Task: estimate the r²SCAN + transition-state theory with a kT/h prefactor result for a dangling bond on a Si atom back-bonded to two Si atoms and one O atom near the HfO2/SiO2/Si(001) interface (model 2) (0.5 Å into the Si from interface 1, the upper (001) face of Si against SiO2, total charge 0, reaction: Si• + HF → Si-F + H) (remark: one path at one site in one model; the released atom ends up bonded, not free; not checked against measurements).
Answer: log10 of the zero-point-corrected reverse rate per second (at 125 °C) -24.9 and log10 of the zero-point-corrected reverse rate per second (at 400 °C) -9.2

Q: What does HSE give for a Ge–F defect pair (Ge_Y–F_O) in cubic Y2O3 (Ia-3) (in its lowest form at each charge) (remark: not checked against measurements)?
A: The relaxation volume (charge -1, Fermi level at the valence band top) is 7.9 Å³ and the relaxation volume (charge -1, Fermi level at the conduction band bottom) is 3.3 Å³.

Task: estimate the LC-ωPBE-D3(BJ)/SMD//B3LYP-D4 result for the reaction of Hf(OH)F2–OHf(OH)3 (model compound for HfO2) with HF and the H3O⁺ ion that cleaves the Hf–O linkage in water (3 further explicit waters, etchant at 1 mol/L, its parts already together, a path on which the metal first binds the new group) (remark: this method missed its lab check; includes the metal's uptake of water; the metal may hold too few waters; forms with a further bridge, which can be much lower, were left out).
Answer: Gibbs energy of the reactant complex relative to the separated reactants (25 °C) -170.4 kJ/mol, Gibbs energy of the first intermediate relative to the separated reactants (with the bond whole and a new group other than water on the metal, 25 °C) -196.1 kJ/mol, Gibbs energy of the second transition state relative to the separated reactants (2 H transfers, 25 °C) -158.0 kJ/mol, Gibbs energy of the second intermediate relative to the separated reactants (with the bond whole and a new group other than water on the metal, 25 °C) -209.7 kJ/mol, Gibbs energy of the third transition state relative to the separated reactants (Hf-O breaks, 25 °C) -148.2 kJ/mol and Gibbs energy of the product complex relative to the separated reactants (25 °C) -193.7 kJ/mol

Task: estimate the r²SCAN ΔSCF on r²SCAN+rVV10 geometries result for a Si atom (bonded to 3 H and N, and to O and Hf of the surface) of intact adsorbed trisilylamine on bare monoclinic HfO2(001) (coverage 0.95 per nm²) (remark: not checked against measurements; the surface is metastable, as it has a lower form; at best metastable, as a reacted form is lower; a bond of the surface opens).
Answer: core-level Si 2p3/2 binding-energy shift (relative to Si bonded to 3 H and N in gaseous SiH3(NSi2H6)) 0.12 eV, initial-state part of the Si 2p3/2 shift (relative to Si bonded to 3 H and N in gaseous SiH3(NSi2H6)) 1.74 eV and final-state (screening) part of the Si 2p3/2 shift (relative to Si bonded to 3 H and N in gaseous SiH3(NSi2H6)) -1.62 eV

Task: estimate the transition-state theory on ωB97M-V//r²SCAN+rVV10 result for the reaction OH* + tBuOH → OtBu* + H2O (surface group's replacement) on hydroxylated β-Ga2O3(010) with 5.8 terminal and 5.8 bridging OH/nm² (1.37 nm² cell) (remark: not checked against measurements; the barrier may be largely the molecule's release from another site).
Answer: log10 of the rate constant of crossing the barrier in s⁻¹ (from the adsorbed state, 100 °C) 1.0, log10 of the rate constant of crossing the barrier in s⁻¹ (from the adsorbed state, 200 °C) 3.5, log10 of the rate constant of crossing the barrier in s⁻¹ (from the adsorbed state, 300 °C) 5.0 and log10 of the rate constant of crossing the barrier in s⁻¹ (from the adsorbed state, 400 °C) 6.2

Task: estimate the r²SCAN with a full core hole result for an O atom (of a hydroxyl; neighbours Zn at 2.02 Å (which has 5 O), In at 2.17 Å (6 O), Zn at 2.18 Å (5 O); H at 0.981 Å; 0.98 Å from the defect) at interstitial H (charge +1; as a hydroxyl; nearest metals Zn at 2.4 Å, Ga at 2.4 Å, In at 2.4 Å, Zn at 2.6 Å and In at 2.7 Å) in non-crystalline In–Ga–Zn oxide with [In]:[Ga]:[Zn] = 2:1:3 (remark: such values missed their lab check; a learned potential made the glass; includes a lasting rearrangement of the glass).
Answer: shift of the onset of the O K-edge absorption (relative to the same atom without the defect) 2.15 eV and shift of the centroid of the O K-edge absorption (relative to the same atom without the defect) 0.98 eV

Q: What does r²SCAN give for cleavage fracture on (11-20) planes in hexagonal MoP (P-6m2) (WC-type structure, cut between atomic planes 1.62 Å apart, with Mo and P outermost on both sides) (remark: r2SCAN probably overstates the clean faces' magnetism)?
A: The rigid separation energy (at a rigid opening of 0.15 Å) is 0.167 J/m², the rigid separation energy (at a rigid opening of 0.3 Å) is 0.578 J/m², the rigid separation energy (at a rigid opening of 0.45 Å) is 1.123 J/m², the rigid separation energy (at a rigid opening of 0.6 Å) is 1.724 J/m², the rigid separation energy (at a rigid opening of 0.8 Å) is 2.529 J/m² and the rigid separation energy (at a rigid opening of 1.05 Å) is 3.443 J/m².

Task: estimate the ωB97M-V/SMD//B3LYP-D4 result for the aqueous cleavage of the Al-O bond of AlCl2(H2O)-OAl(OH)2(H2O) (a cluster model of Al2O3) by HF2⁻ (3 further explicit waters, etchant at 1 mol/L, a path on which the metal first binds the new group) (remark: this method missed its lab check; the metal has fewer neighbors than in many solids, so may react far more easily than its film; the metal may hold too few waters; ωB97M-V's barriers on metals are below measured ones; forms with a further bridge, which can be much lower, were left out).
Answer: Gibbs energy barrier at 25 °C (largest rise from the reactants or any minimum reached first) 36.9 kJ/mol and log10 of the Eyring rate per bond in s⁻¹ (25 °C, 1 mol/L of etchant) 6.3